Computed values

Formula; Symmetry; Method; Result
Rb2Mg3I8; C2/m, No. 12; r²SCAN+rVV10; "distance between the nearest magnesium and iodine atoms 2.88 angstrom; distance between the nearest rubidium and iodine atoms 3.57 angstrom"
PdV4Se8; F-43m, No. 216; r²SCAN; "average Bader volume of Pd 21.1 Å³; average Bader volume of V 10.2 Å³; average Bader volume of Se 26.1 Å³"
AgHf4Te8; F-43m, No. 216; r²SCAN+rVV10; "absorption cross section per unit volume of a small sphere in water from 400 to 700 nm 16 μm²/μm³; absorption cross section per unit volume of a small sphere in water from 700 to 1350 nm 3.6 μm²/μm³"
ScPt6Zn5; Cmmm, No. 65; r²SCAN; volume 14.6 Å³/atom
ScFe2Si2; I4/mmm; r²SCAN; "Drude plasma frequency 4.24 eV; Fermi velocity v_F (rms) 5.41 ×10⁵ m/s; bulk resistivity × electron mean free path 16.3 ×10⁻¹⁶ Ω m²; minimum unscreened plasma frequency 3.70 eV; ħω_p (max) 5.15 eV; ρλ along the most favorable axis 12.9 ×10⁻¹⁶ Ω m²"
C16H11OCl; P1, No. 1; HSE; "calculated minimum direct band gap 3.02 eV; bandgap calculated with spin–orbit coupling (SOC) 3.02 eV"
CaBi2SnO6; R3, No. 146; r²SCAN; "hydrostatic pressure coefficient of the energy gap -3.2 meV/GPa; calculated ∂E_g/∂(ln V) 0.24 eV; calculated logarithmic volume derivative of the minimum direct bandgap 0.31 eV; B 72.4 GPa"
Ba6O5F; C2/m, No. 12; r²SCAN; "elastic tensor component C44 38.3 GPa; elastic tensor component C55 38.7 GPa; elastic tensor component C66 33.8 GPa; elastic tensor component C15 -6.3 GPa; elastic tensor component C25 6.3 GPa; elastic tensor component C35 -0.1 GPa"